* SrMg2Rh in Cmcm: r2SCAN average Bader volume of Sr 22.1 Å3, average Bader volume of Mg 13.5 Å3, average Bader volume of Rh 48.8 Å3
* Cu4Au2Al in Cmmm: r2SCAN average Bader volume of Cu 12.5 Å3, average Bader volume of Au 21.2 Å3, average Bader volume of Al 6.7 Å3
* Sc3Ni4Ge2Si2 in Immm: r2SCAN average Bader volume of Sc 10.5 Å3, average Bader volume of Ni 13.8 Å3, average Bader volume of Ge 21.4 Å3, average Bader volume of Si 14.7 Å3
* V2CTe2 in R-3m: r2SCAN+rVV10 average Bader volume of V 9.1 Å3, average Bader volume of C 12.2 Å3, average Bader volume of Te 29.2 Å3
* Zr3FeGe2 in Pnma: r2SCAN average Bader volume of Zr 16.1 Å3, average Bader volume of Fe 16.1 Å3, average Bader volume of Ge 23.5 Å3
* SrPt2GaSn in P21/m: r2SCAN average Bader volume of Sr 18.6 Å3, average Bader volume of Pt 26.6 Å3, average Bader volume of Ga 16.0 Å3, average Bader volume of Sn 20.8 Å3
* FrCuCl3 in C2/c: r2SCAN+rVV10 average Bader volume of Fr 40.1 Å3, average Bader volume of Cu 10.6 Å3, average Bader volume of Cl 28.5 Å3
* Nb2Cr4Ge3C3 in C2/c: r2SCAN average Bader volume of Nb 12.5 Å3, average Bader volume of Cr 9.4 Å3, average Bader volume of Ge 18.0 Å3, average Bader volume of C 10.7 Å3
* NaTl2TmF6 in C2/m: r2SCAN average Bader volume of Na 7.8 Å3, average Bader volume of Tl 28.0 Å3, average Bader volume of Tm 11.7 Å3, average Bader volume of F 15.2 Å3
* Tb2CoGe2 in C2/m: r2SCAN average Bader volume of Tb 17.9 Å3, average Bader volume of Co 16.8 Å3, average Bader volume of Ge 23.6 Å3
* Zr3RhIr2Zn3 in P-62m: r2SCAN average Bader volume of Zr 13.4 Å3, average Bader volume of Rh 19.9 Å3, average Bader volume of Ir 23.6 Å3, average Bader volume of Zn 14.4 Å3
* Lu2Os2Si2C in C2/m: r2SCAN average Bader volume of Lu 14.1 Å3, average Bader volume of Os 21.7 Å3, average Bader volume of Si 14.8 Å3, average Bader volume of C 11.7 Å3
* Cs2InVI6 in C2/m: r2SCAN+U+rVV10 average Bader volume of Cs 42.7 Å3, average Bader volume of In 26.0 Å3, average Bader volume of V 12.0 Å3, average Bader volume of I 50.1 Å3
* Y5As4S in Immm: r2SCAN average Bader volume of Y 15.5 Å3, average Bader volume of As 33.2 Å3, average Bader volume of S 29.4 Å3
* Cu4AgSb in F-43m: r2SCAN average Bader volume of Cu 12.2 Å3, average Bader volume of Ag 16.6 Å3, average Bader volume of Sb 20.8 Å3
* ScZrZn2 in P4/mmm: r2SCAN average Bader volume of Sc 12.0 Å3, average Bader volume of Zr 17.4 Å3, average Bader volume of Zn 22.1 Å3
* Mn2Au3Zn in Cmmm: r2SCAN average Bader volume of Mn 11.2 Å3, average Bader volume of Au 21.1 Å3, average Bader volume of Zn 11.7 Å3
* Rb2Li2PuSe4 in C2/m: r2SCAN+rVV10 average Bader volume of Rb 28.5 Å3, average Bader volume of Li 3.6 Å3, average Bader volume of Pu 20.2 Å3, average Bader volume of Se 39.7 Å3
* Ca5In2Si2 in Cmce: r2SCAN average Bader volume of Ca 15.8 Å3, average Bader volume of In 49.4 Å3, average Bader volume of Si 37.6 Å3
* Sc2AgGa3 in P3m1: r2SCAN average Bader volume of Sc 12.0 Å3, average Bader volume of Ag 22.9 Å3, average Bader volume of Ga 21.1 Å3
* C19H19FeN in P21: r2SCAN+rVV10 average Bader volume of N 16.3 Å3, average Bader volume of H 6.7 Å3, average Bader volume of Fe 10.2 Å3, average Bader volume of C 10.5 Å3
* Zr3NiRh2Zn3 in P-62m: r2SCAN average Bader volume of Zr 14.0 Å3, average Bader volume of Ni 15.5 Å3, average Bader volume of Rh 21.9 Å3, average Bader volume of Zn 15.2 Å3
* RhPd2In3 in P4/mmm: r2SCAN average Bader volume of Rh 18.3 Å3, average Bader volume of Pd 18.4 Å3, average Bader volume of In 15.9 Å3
* HfBr2Cl6 in C2/c: r2SCAN+rVV10 average Bader volume of Hf 11.9 Å3, average Bader volume of Br 30.9 Å3, average Bader volume of Cl 31.3 Å3